First-principles data

When the (10-11) surface of BaGa3 (P63/mmc) (7.3 Å film) is calculated with DFT (PBEsol), the vacuum work function is 3.47 eV.
When a (001) film of YMnGe (about 14 Å thick (on the ordered crystal's own axes)) is calculated with HSE06 hybrid DFT (remark: doubtful), the vacuum work function is 2.77 eV.
When a (101)-oriented Mg₂La₃Ag surface (P4/mmm, #123) (11.0 Å thick) is calculated with DFT-LDA, the vacuum work function is 3.03 eV.
We ran r2SCAN meta-GGA on a (101̄0)-oriented NbCrP surface (P6̄2m, #189) (5.5 Å thick) (remark: doubtful) and found that its vacuum work function is 4.06 eV.